DFT results

YTh4S5 (I4/m)
functional: r²SCAN
formation enthalpy: -2.1 eV/atom

Eu3VO5(OH)3 (P21/m)
functional: r²SCAN
formation enthalpy: -2.6 eV/atom

MgTi2 (I4/mmm)
functional: r²SCAN
formation enthalpy: 0.0 eV/atom

Zr2NiCu3Si4 (P-4m2)
functional: r²SCAN
formation enthalpy: -0.6 eV/atom